Calculated properties

At the HSE06 level, Rb2MgMnF6 (P4/mmm) (remark: not the ground state) shows a total magnetic moment per atom of 0.50 μB per atom.
At the TASK level, Hf2Co4Ga3 (C2/m) shows a total magnetic moment per atom of 0.15 μB per atom.